DFT results

| crystal | symmetry | system | method | result |
|---|---|---|---|---|
| Ti$_5$BeTe$_2$ | #140 | - | DFT (r2SCAN) | formation energy from the elements -0.5 eV atom⁻¹ |
| YbBe$_2$ | #227 | - | DFT (r2SCAN) | cell volume per atom 15 Å³ per atom |
| Pb$_2$HfMoO$_6$ | #2 | - | r2SCAN+U | cell volume per atom 14 Å³ per atom |
| CuInSiS$_4$ | #82 | - | DFT (r2SCAN) | calculated density 3.64 g/cc; decomposition energy (negative if stable) -7 meV/atom; E$_{coh}$ 3.95 eV atom⁻¹ |
| La$_3$YO$_6$ | #6 | - | DFT (r2SCAN) | calculated density 6.35 g/cc; decomposition energy (negative if stable) 32 meV/atom; E$_{coh}$ 6.99 eV atom⁻¹ |
| TiVRh | #107 | - | DFT (r2SCAN) | largest local moment 1.56 Bohr magnetons; J$_s$ 0.00 T; spin polarization ratio at the Fermi energy (absolute value) 0.0 %; energy gain of the FM state over the most stable alternative spin configuration -94 meV per magnetic atom |
| Ti$_2$VSb | #131 | no spin | DFT (r2SCAN) | calculated density 6.73 g/cc; E$_{coh}$ 4.48 eV atom⁻¹; total density of states (TDOS) at E$_F$ 1.61 per eV per atom |
| KNaZrF6 | P312 | - | DFT-PBE | calculated density 2.93 g/cc; decomposition energy (negative if stable) 15 meV/atom; E$_{coh}$ 5.05 eV atom⁻¹ |